| Compound | System | Method | Result |
|---|---|---|---|
| Hf0.75Zr0.25O2 in the orthorhombic Pbcn structure with 6.25% Mg on the cation sublattice and 3.12% charge-compensating vacancies on the O sublattice | stress-free, one quasi-random Hf23Zr7Mg2O62 cell | r2SCAN+rVV10 | mean Bader charge of Mg 1.76 e; mean Bader charge of Hf 2.73 e; mean Bader charge of Zr 2.69 e; mean Bader charge of O -1.37 e |
| Mg-substituted Pbca Hf0.25Zr0.75O2 (antipolar orthorhombic), Mg/(all cations) = 3.12%, compensating O vacancy site fraction = 1.56% | stress-free, one quasi-random Zr24Hf7MgO63 cell | r2SCAN+rVV10 | mean Bader charge of Mg 1.77 e; mean Bader charge of Zr 2.69 e; mean Bader charge of Hf 2.73 e; mean Bader charge of O -1.35 e |